tetragonal Y-Ni-Zn compound YNi₂Zn₄ (001) (space group P4₂/mnm, No. 136), 10.1 Å slab
functional: r2SCAN
surface formation energy: 1.53 J m⁻²